Simulation summary

r2SCAN meta-GGA predicts that triclinic CuIrF6 [P-1] has a shear modulus of 23.6 GPa, a modulus of elasticity of 59.3 GPa, a Poisson coefficient of 0.26, a ρ of 6.32 g/cm^3, a B of 37.7 GPa and a universal elastic anisotropy index of 2.2.

r2SCAN meta-GGA gives C40 TiSi2 [P6222] an average volume of titanium atoms by Bader partitioning of 9.7 Å^3 and an average volume of silicon atoms by Bader partitioning of 16.1 Å^3.

r2SCAN+U gives Ba2CaCr2O6 [I4/mmm] a modulus of the calcium nuclear quadrupole coupling e²Qq/h of 1.04 MHz, a Ca NQR frequency ν_NQR (highest line) of 0.223 MHz, an electric field gradient V_zz at Cr of 6.77 ×10²¹ V/m², a η_Q(Cr) of 0.00, a modulus of the chromium nuclear quadrupole coupling e²Qq/h of 24.6 MHz and a Cr NQR frequency ν_NQR (highest line) of 12.3 MHz.

r2SCAN+rVV10 shifted to the HSE06 gap predicts that orthorhombic SnSeS [Pmn21] has a static refractive index n(0) of 2.84, an electronic dielectric constant of 8.09, a 589 nm refractive index of 3.23, a static electronic birefringence of 0.096, a birefringence at 589 nm of 0.036 and an optical absorption edge at 1 μm⁻¹ (direct transitions only) of 2.01 eV.

HSE06 hybrid DFT gives C8H16 [P21/c] a calculated E_gap of 7.84 eV.

r2SCAN meta-GGA gives rhombohedral ZrFeCo2 [R-3m] an average volume of zirconium atoms by Bader partitioning of 14.0 Å^3, an average volume of iron atoms by Bader partitioning of 12.9 Å^3 and an average volume of cobalt atoms by Bader partitioning of 13.9 Å^3.

r2SCAN meta-GGA gives tetragonal Sr2Ni4BiSb3 [P-4m2] an ε_1 at 633 nm of -2.7 and a dielectric loss factor ε″ at 633 nm wavelength of 8.5.

HSE06 hybrid DFT predicts that monoclinic K3LaSm2S6 [C2/m] (remark: 4f levels left out) has a calculated smallest direct band-gap energy E_g,dir of 3.55 eV.

r2SCAN meta-GGA predicts that orthorhombic V2RhPt [Cmmm] has a DOS at E_F with SOC of 0.83 per eV per atom and an atomisation energy per atom including spin-orbit effects of 5.44 eV/atom.

r2SCAN+U predicts that Nb4VO12 [P1] has a shear modulus of 57.4 GPa, a modulus of elasticity of 142 GPa, a Poisson coefficient of 0.24, a ρ of 4.75 g/cm^3, a B of 88.1 GPa and a universal elastic anisotropy index of 0.37.

r2SCAN meta-GGA gives Ca8Pt2Cu [Cm] a shear modulus of 8.2 GPa, a modulus of elasticity of 22.4 GPa, a Poisson coefficient of 0.37, a ρ of 3.83 g/cm^3, a B of 29.1 GPa and a universal elastic anisotropy index of 5.0.

r2SCAN meta-GGA gives tetragonal NiCu12Au3 [P4/mmm] a density of states at the Fermi energy of 0.24 per eV per atom.